Crystal & System & Method & Remark & Result \\
\hline
decomposition of adsorbed CHC(C)C to adsorbed CCC and adsorbed CH on the Ni(111) surface & - & harmonic transition-state theory on optB88-vdW//rev-vdW-DF2 & the same calculation in rev-vdW-DF2 missed its lab check on barriers & base-10 logarithm of the forward reaction rate constant in s⁻¹ at 200 °C 7.6; base-10 logarithm of the forward reaction rate constant in s⁻¹ at 300 °C 8.7; base-10 logarithm of the forward reaction rate constant in s⁻¹ at 400 °C 9.4; 300 °C reverse rate constant per site at unit coverages, log10(k/s⁻¹) 3.6 \\
surface reaction CH$_3$CH$_2$CH$_2$CH$_3$_ads → CH$_3$CH$_2$CH$_2$CH$_2$_ads + H_ads on IrAl(110), Al/Ir termination & - & harmonic transition-state theory on rev-vdW-DF2 & this method missed its lab check on barriers & base-10 logarithm of the forward reaction rate constant in s⁻¹ at 200 °C 6.3; base-10 logarithm of the forward reaction rate constant in s⁻¹ at 300 °C 7.2; base-10 logarithm of the forward reaction rate constant in s⁻¹ at 400 °C 7.9; 300 °C reverse rate constant per site at unit coverages, log10(k/s⁻¹) 5.9; log10 of the reactive sticking coefficient at 300 °C -4.8 \\
decomposition of Si$_3$H$_8$* to SiH$_3$SiH$_2$* + SiH$_3$* on Si-terminated CoSi$_2$(111) with an overlayer of 16.1 Si atoms nm⁻² & 1.12 nm² cell & harmonic transition-state theory on optB88-vdW//rev-vdW-DF2 & the same calculation in rev-vdW-DF2 missed its lab check on clean surfaces' barriers & base-10 logarithm of the forward reaction rate constant in s⁻¹ at 200 °C 1.5; base-10 logarithm of the forward reaction rate constant in s⁻¹ at 300 °C 3.3; base-10 logarithm of the forward reaction rate constant in s⁻¹ at 400 °C 4.6; 300 °C reverse rate constant per site at unit coverages, log10(k/s⁻¹) -6.7; log10 of the reactive sticking coefficient at 300 °C -8.3 \\
dissociation of adsorbed CH$_3$I into adsorbed CH$_3$ and I on Rh(111) & - & harmonic transition-state theory on optB88-vdW//rev-vdW-DF2 & the same calculation in rev-vdW-DF2 missed its lab check on barriers & base-10 logarithm of the forward reaction rate constant in s⁻¹ at 200 °C 8.4; base-10 logarithm of the forward reaction rate constant in s⁻¹ at 300 °C 9.1; base-10 logarithm of the forward reaction rate constant in s⁻¹ at 400 °C 9.5; 300 °C reverse rate constant per site at unit coverages, log10(k/s⁻¹) -1.7; log10 of the reactive sticking coefficient at 300 °C 0.0 \\
surface reaction CH$_3$CH$_2$CH$_2$CH$_2$_ads → CH$_3$CH$_2$CH$_2$CH_ads + H_ads on RhAl(110), Al/Rh termination & - & harmonic transition-state theory on optB88-vdW//rev-vdW-DF2 & the same calculation in rev-vdW-DF2 missed its lab check on barriers & base-10 logarithm of the forward reaction rate constant in s⁻¹ at 200 °C 5.6; base-10 logarithm of the forward reaction rate constant in s⁻¹ at 300 °C 6.9; base-10 logarithm of the forward reaction rate constant in s⁻¹ at 400 °C 7.9; 300 °C reverse rate constant per site at unit coverages, log10(k/s⁻¹) 8.9 \\
the reaction SiH2* → SiH* + H* on Si-terminated TaSi2(10-12) & - & harmonic transition-state theory on rev-vdW-DF2 & this method missed its lab check on barriers & base-10 logarithm of the forward reaction rate constant in s⁻¹ at 200 °C 13.0; base-10 logarithm of the forward reaction rate constant in s⁻¹ at 300 °C 13.1; base-10 logarithm of the forward reaction rate constant in s⁻¹ at 400 °C 13.1; 300 °C reverse rate constant per site at unit coverages, log10(k/s⁻¹) 11.0 \\
dissociation of adsorbed CH$_2$CCHC into adsorbed CHCCHC and H on Co(0001) & - & harmonic transition-state theory on RPBE//rev-vdW-DF2 & - & base-10 logarithm of the forward reaction rate constant in s⁻¹ at 200 °C 8.5; base-10 logarithm of the forward reaction rate constant in s⁻¹ at 300 °C 9.3; base-10 logarithm of the forward reaction rate constant in s⁻¹ at 400 °C 9.9; 300 °C reverse rate constant per site at unit coverages, log10(k/s⁻¹) 5.7 \\
cyclo[CH$_2$CH$_2$CH$_2$CH$_2$CH$_2$CH]* to cyclo[CH$_2$CH$_2$CH$_2$CH$_2$CHCH]* + H* over Ru/Si-terminated CsCl-type RuSi(110) & - & harmonic transition-state theory on RPBE//rev-vdW-DF2 & - & base-10 logarithm of the forward reaction rate constant in s⁻¹ at 200 °C 4.5; base-10 logarithm of the forward reaction rate constant in s⁻¹ at 300 °C 6.2; base-10 logarithm of the forward reaction rate constant in s⁻¹ at 400 °C 7.3; 300 °C reverse rate constant per site at unit coverages, log10(k/s⁻¹) 5.7 \\
cyclo[CH(SiI)CHCHCHCH]* → cyclo[CH(Si)CHCHCHCH]* + I* on the Si-terminated (111) surface of NiSi$_2$ & - & harmonic transition-state theory on r2SCAN+rVV10//rev-vdW-DF2 & the same calculation in rev-vdW-DF2 missed its lab check on barriers & base-10 logarithm of the forward reaction rate constant in s⁻¹ at 200 °C 10.3; base-10 logarithm of the forward reaction rate constant in s⁻¹ at 300 °C 10.7; base-10 logarithm of the forward reaction rate constant in s⁻¹ at 400 °C 10.9; 300 °C reverse rate constant per site at unit coverages, log10(k/s⁻¹) 10.2 \\
surface reaction Ti(NH)F$_3$_ads → TiNF$_3$_ads + H_ads on TiN(100), N/Ti termination & - & harmonic transition-state theory on rev-vdW-DF2 & this method missed its lab check on barriers & base-10 logarithm of the forward reaction rate constant in s⁻¹ at 200 °C -1.8; base-10 logarithm of the forward reaction rate constant in s⁻¹ at 300 °C 0.7; base-10 logarithm of the forward reaction rate constant in s⁻¹ at 400 °C 2.5; 300 °C reverse rate constant per site at unit coverages, log10(k/s⁻¹) 8.4 \\
the reaction CH3NCCH2* → CH2CNCH2* + H* on Al-terminated RuAl(100) & - & harmonic transition-state theory on RPBE//rev-vdW-DF2 & the barrier may be too low, as DFT didn't follow the whole path & base-10 logarithm of the forward reaction rate constant in s⁻¹ at 200 °C 3.7; base-10 logarithm of the forward reaction rate constant in s⁻¹ at 300 °C 5.4; base-10 logarithm of the forward reaction rate constant in s⁻¹ at 400 °C 6.6; 300 °C reverse rate constant per site at unit coverages, log10(k/s⁻¹) 7.5; log10 of the reactive sticking coefficient at 300 °C -0.2 \\
dissociation of adsorbed CH$_3$CH$_2$C into adsorbed CH$_3$CHC and H on Ir(211) & - & harmonic transition-state theory on RPBE//rev-vdW-DF2 & - & base-10 logarithm of the forward reaction rate constant in s⁻¹ at 200 °C 7.6; base-10 logarithm of the forward reaction rate constant in s⁻¹ at 300 °C 8.5; base-10 logarithm of the forward reaction rate constant in s⁻¹ at 400 °C 9.1; 300 °C reverse rate constant per site at unit coverages, log10(k/s⁻¹) 6.4 \\
decomposition of adsorbed SiH(CH$_3$)$_2$ to adsorbed SiHCH$_3$ and adsorbed CH$_3$ on the Cu(111) surface & - & harmonic transition-state theory on optB88-vdW//rev-vdW-DF2 & the same calculation in rev-vdW-DF2 missed its lab check on barriers & base-10 logarithm of the forward reaction rate constant in s⁻¹ at 200 °C -1.3; base-10 logarithm of the forward reaction rate constant in s⁻¹ at 300 °C 1.1; base-10 logarithm of the forward reaction rate constant in s⁻¹ at 400 °C 2.8; 300 °C reverse rate constant per site at unit coverages, log10(k/s⁻¹) 9.3 \\
the reaction Al(Me-amd)Cl* → AlCl* + Me-amd* on Al/Ni-terminated NiAl(110) & Me-amd: N,N'-dimethylacetamidinate & harmonic transition-state theory on optB88-vdW//rev-vdW-DF2 & the same calculation in rev-vdW-DF2 missed its lab check on barriers; no saddle was found on the path & base-10 logarithm of the forward reaction rate constant in s⁻¹ at 200 °C 6.1; base-10 logarithm of the forward reaction rate constant in s⁻¹ at 300 °C 7.3; base-10 logarithm of the forward reaction rate constant in s⁻¹ at 400 °C 8.0; 300 °C reverse rate constant per site at unit coverages, log10(k/s⁻¹) 12.2 \\
Ta(HI)NI$_2$(ads) → TaNI$_2$(ads) + HI(ads) on ε-TaN(10$\bar{1}$1) (N termination) & - & harmonic transition-state theory on optB88-vdW//rev-vdW-DF2 & the same calculation in rev-vdW-DF2 missed its lab check on barriers; the saddle is mainly another motion than the bond's breaking; further bonds break past the saddle & base-10 logarithm of the forward reaction rate constant in s⁻¹ at 200 °C 9.0; base-10 logarithm of the forward reaction rate constant in s⁻¹ at 300 °C 9.6; base-10 logarithm of the forward reaction rate constant in s⁻¹ at 400 °C 10.0; 300 °C reverse rate constant per site at unit coverages, log10(k/s⁻¹) 4.0 \\
splitting of chemisorbed CH$_3$CH$_2$CHC into adsorbed CH$_3$CHCHC and a hydrogen adatom on Si-terminated C54-type TiSi$_2$(111) & - & harmonic transition-state theory on RPBE//rev-vdW-DF2 & - & base-10 logarithm of the forward reaction rate constant in s⁻¹ at 200 °C 0.6; base-10 logarithm of the forward reaction rate constant in s⁻¹ at 300 °C 2.7; base-10 logarithm of the forward reaction rate constant in s⁻¹ at 400 °C 4.1; 300 °C reverse rate constant per site at unit coverages, log10(k/s⁻¹) 6.7 \\
the reaction CH3NC(CH3)NCH* → CH3NC(CH3)NC* + H* on Ru(0001) & - & harmonic transition-state theory on RPBE//rev-vdW-DF2 & - & base-10 logarithm of the forward reaction rate constant in s⁻¹ at 200 °C 8.4; base-10 logarithm of the forward reaction rate constant in s⁻¹ at 300 °C 9.2; base-10 logarithm of the forward reaction rate constant in s⁻¹ at 400 °C 9.7; 300 °C reverse rate constant per site at unit coverages, log10(k/s⁻¹) 6.6 \\
reaction Mo(CH2CHCH2)Cp(CO)2* → Mo(CH2CHCH2)Cp(CO)* + CO* on Mo(110) & - & harmonic transition-state theory on r2SCAN+rVV10//rev-vdW-DF2 & the same calculation in rev-vdW-DF2 missed its lab check on barriers; it probably has a faster way to split & base-10 logarithm of the forward reaction rate constant in s⁻¹ at 200 °C 8.5; base-10 logarithm of the forward reaction rate constant in s⁻¹ at 300 °C 9.3; base-10 logarithm of the forward reaction rate constant in s⁻¹ at 400 °C 9.9; 300 °C reverse rate constant per site at unit coverages, log10(k/s⁻¹) 7.5; log10 of the reactive sticking coefficient at 300 °C 0.0 \\
*SiFN(CH$_3$)$_2$ → *SiN(CH$_3$)$_2$ + *F on Mo$_3$Si(110) (Si-terminated) & - & harmonic transition-state theory on r2SCAN+rVV10//rev-vdW-DF2 & the same calculation in rev-vdW-DF2 missed its lab check on barriers & base-10 logarithm of the forward reaction rate constant in s⁻¹ at 200 °C 4.7; base-10 logarithm of the forward reaction rate constant in s⁻¹ at 300 °C 6.1; base-10 logarithm of the forward reaction rate constant in s⁻¹ at 400 °C 7.1; 300 °C reverse rate constant per site at unit coverages, log10(k/s⁻¹) 9.5 \\
cyclo[CH(SiH)CHCHCHCH]* → cyclo[CH(Si)CHCHCHCH]* + H* on the Si-terminated (10$\bar{1}$2) surface of NbSi$_2$ & - & harmonic transition-state theory on rev-vdW-DF2 & this method missed its lab check on barriers & base-10 logarithm of the forward reaction rate constant in s⁻¹ at 200 °C 13.0; base-10 logarithm of the forward reaction rate constant in s⁻¹ at 300 °C 13.1; base-10 logarithm of the forward reaction rate constant in s⁻¹ at 400 °C 13.1; 300 °C reverse rate constant per site at unit coverages, log10(k/s⁻¹) 9.8 \\
Mo(NH)Cl$_4$_ads + H_ads → Mo(NH)Cl$_3$_ads + HCl_ads on Mo$_2$N(001) (β phase, Mo/N-terminated) & - & harmonic transition-state theory on r2SCAN+rVV10//rev-vdW-DF2 & the same calculation in rev-vdW-DF2 missed its lab check on barriers; close to its periodic image, so may depend on the cell's size; only an estimate, as no saddle converged & log10(k$_f$/s⁻¹) at 200 °C, per site at unit coverages -19.4; log10(k$_f$/s⁻¹) at 300 °C, per site at unit coverages -13.3; log10(k$_f$/s⁻¹) at 400 °C, per site at unit coverages -9.0 \\
the reaction SiCl* + H* → HCl* + Si* on Si-terminated tetragonal MoSi2(112) precovered with 7.3 Si per nm² & 1.24 nm² cell & harmonic transition-state theory on RPBE//rev-vdW-DF2 & the surface itself rearranges; the layer rearranges into a lower form than its reference; the barrier may be too high, as the path starts above the reactants' lowest state; the search may have missed a lower arrangement of the layer & log10(k$_f$/s⁻¹) at 200 °C, per site at unit coverages -6.1; log10(k$_f$/s⁻¹) at 300 °C, per site at unit coverages -2.7; log10(k$_f$/s⁻¹) at 400 °C, per site at unit coverages -0.2; 300 °C reverse rate constant per site at unit coverages, log10(k/s⁻¹) 9.7 \\
reaction Al(C2H5)2(Cp)* → Al(C2H5)(Cp)* + C2H5* on Al/Co-terminated CoAl(110) & - & harmonic transition-state theory on optB88-vdW//rev-vdW-DF2 & the same calculation in rev-vdW-DF2 missed its lab check on barriers; the program warned about an electronic state & base-10 logarithm of the forward reaction rate constant in s⁻¹ at 200 °C 12.9; base-10 logarithm of the forward reaction rate constant in s⁻¹ at 300 °C 12.9; base-10 logarithm of the forward reaction rate constant in s⁻¹ at 400 °C 12.8; 300 °C reverse rate constant per site at unit coverages, log10(k/s⁻¹) 9.6; log10 of the reactive sticking coefficient at 300 °C 0.0 \\
the reaction SiH2CH3* → SiHCH3* + H* on Si-terminated PtSi(011) (axes b < a < c) & - & harmonic transition-state theory on RPBE//rev-vdW-DF2 & - & base-10 logarithm of the forward reaction rate constant in s⁻¹ at 200 °C 3.0; base-10 logarithm of the forward reaction rate constant in s⁻¹ at 300 °C 4.6; base-10 logarithm of the forward reaction rate constant in s⁻¹ at 400 °C 5.7; 300 °C reverse rate constant per site at unit coverages, log10(k/s⁻¹) 3.9 \\